We ran r²SCAN+rVV10 on orthorhombic Cs2 H2 Pd1 (space group Pnnm, no. 58) and found that its effective electron mass in the b direction is 0.59 mₑ, its me* along c is 0.63 mₑ and its electron mass parallel to the a-axis is 0.64 mₑ. When orthorhombic Hf3 N2 O3 (space group Cmcm, no. 63) is calculated with r²SCAN, the electron mass parallel to the a-axis is 0.49 mₑ, the effective electron mass in the b direction is 2.2 mₑ and the me* along c is 18 mₑ. We ran r²SCAN+U on monoclinic F3 O3 V2 (space group C2, no. 5) and found that its me* at 5° from [10−1] is 1.8 mₑ, its me* at 7° from [101] is 5.6 mₑ and its effective electron mass in the b direction is 6.0 mₑ. When orthorhombic Cr1 Mg14 Mn1 O16 (space group Pmmm, no. 47) is calculated with r²SCAN+U, the electron mass parallel to the a-axis is 0.98 mₑ. When monoclinic As1 P1 Si1 Zn1 (space group Cc, no. 9) is calculated with r²SCAN, the electron effective mass me* at 2° from a is 0.28 mₑ, the effective electron mass in the b direction is 0.29 mₑ and the effective mass of electrons at an angle of 2° to the normal of the ab plane is 0.91 mₑ. We ran r²SCAN on tetragonal K2 O4 Rb1 Tc1 (space group I-42m, no. 121) and found that its in-plane electron effective mass m*ab is 1.7 mₑ and its me* along c is 3.7 mₑ. When Sr2PaScAs4 (space group P2/m) is calculated with r²SCAN+rVV10, the me* at 3° from [101] is 0.30 mₑ, the effective electron mass in the b direction is 0.37 mₑ and the me* at 6° from [10−1] is 1.6 mₑ. We ran r²SCAN+U+rVV10 on monoclinic Ag1 Br5 Fe1 Rb1 (space group C2/c, no. 15) and found that its effective electron mass in the b direction is 11 mₑ, its me* at 10° from [101] is 13 mₑ and its me* at 8° from [10−1] is 31 mₑ. We ran r²SCAN on orthorhombic Ca3 Cu2 O5 (space group Immm, no. 71) and found that its effective electron mass in the b direction is 1.8 mₑ, its me* along c is 8.6 mₑ and its electron mass parallel to the a-axis is 18 mₑ. We ran r²SCAN+U+rVV10 on KMnInBr4 (space group P21/m) and found that its effective mass of electrons at an angle of 3° to the normal of the ab plane is 0.77 mₑ, its electron effective mass me* at 3° from a is 1.1 mₑ and its effective electron mass in the b direction is 1.2 mₑ. When orthorhombic Al1 Ga1 P2 S8 (space group P222, no. 16) is calculated with r²SCAN+rVV10, the electron mass parallel to the a-axis is 1.5 mₑ, the me* along c is 4.1 mₑ and the effective electron mass in the b direction is 4.4 mₑ. We ran r²SCAN+rVV10 on monoclinic Ce1 Cs2 Pb1 Se4 (space group P2/m, no. 10) and found that its effective electron mass in the b direction is 7.2 mₑ. We ran r²SCAN on monoclinic Ag2 S2 Se2 Si1 Sr1 (space group C2, no. 5) and found that its effective electron mass at 5° to the c direction is 0.18 mₑ, its effective electron mass in the b direction is 0.28 mₑ and its electron effective mass at 5° from the normal to the bc plane is 0.43 mₑ. We ran r²SCAN on Cs2RbHgH5 (space group I4/mcm) and found that its in-plane electron effective mass m*ab is 0.55 mₑ and its me* along c is 0.46 mₑ. We ran r²SCAN on CsAlF4 (space group P-62m) and found that its in-plane electron effective mass m*ab is 0.52 mₑ and its me* along c is 0.72 mₑ. When RbK2Tb(PO4)2 (space group P-3m1) is calculated with r²SCAN, the in-plane electron effective mass m*ab is 0.50 mₑ and the me* along c is 0.48 mₑ. When rhombohedral Ba1 K2 Mo2 O8 (space group R-3m, no. 166) is calculated with r²SCAN, the in-plane electron effective mass m*ab is 3.6 mₑ and the me* along c is 4.8 mₑ. When monoclinic C5H5F3N2O3 (space group P21/c, no. 14) is calculated with r²SCAN+rVV10, the electron effective mass me* at 2° from a is 2.3 mₑ, the effective electron mass in the b direction is 11 mₑ and the effective mass of electrons at an angle of 2° to the normal of the ab plane is 12 mₑ. We ran r²SCAN on Zn2WMoN4 (space group P-6m2) and found that its in-plane electron effective mass m*ab is 0.60 mₑ and its me* along c is 0.42 mₑ. We ran r²SCAN+rVV10 on monoclinic Hg1 Pu1 S4 Tl2 (space group P2/m, no. 10) and found that its effective mass of electrons in the [10−1] direction is 9.1 mₑ, its me* at 9° from [101] is 30 mₑ and its effective electron mass in the b direction is 33 mₑ. When Ag2PbSeS (space group I4cm) is calculated with r²SCAN+rVV10, the in-plane electron effective mass m*ab is 0.16 mₑ and the me* along c is 0.40 mₑ. When orthorhombic Ca1 Cu1 Se3 Y1 (space group Cmcm, no. 63) is calculated with r²SCAN, the electron mass parallel to the a-axis is 0.37 mₑ, the me* along c is 1.2 mₑ and the effective electron mass in the b direction is 1.5 mₑ. We ran r²SCAN on calciborite (calcium metaborate) (space group Pccn, no. 56) and found that its effective electron mass in the b direction is 0.54 mₑ, its electron mass parallel to the a-axis is 0.70 mₑ and its me* along c is 0.70 mₑ. When rhombohedral Li4 Se8 Sm3 Y1 (space group R-3m, no. 166) is calculated with r²SCAN, the in-plane electron effective mass m*ab is 0.47 mₑ and the me* along c is 0.58 mₑ.